Calculated properties

When a (100)-oriented slab of Zn3MgO4 (roughly 11 angstroms thick) is calculated with DFT-r2SCAN, the CBM depth below vacuum is 3.22 eV.
When Se8TeO3 (No. 5) is calculated with r²SCAN+rVV10, the reflectance (589 nm) is 33.89 %, the index of refraction at 589 nm is 3.662, the k at 589 nm is 0.650, the index of refraction at 193 nm is 1.535 and the k at 193 nm is 1.046.
We ran DFT-HSE06 on a Sb_Sn center (site 1 of 4) in SnSiGe2 (No. 156) (1 out of 12) and found that its calculated HOMO-LUMO energy gap ΔEHL is 0.000 eV.
When AlNb4C2As (No. 187) is calculated with SevenNet-0 (machine-learned potential), the formation energy is -0.59 eV/atom.